{"formula": "Al alloyed with Au (T = 500 K)", "xc": "r2SCAN", "free energy of segregation to grain boundaries [eV]": -0.470, "segregation energy at the deepest site [eV]": -0.527, "volume added per dissolved atom [Å³]": 0.616}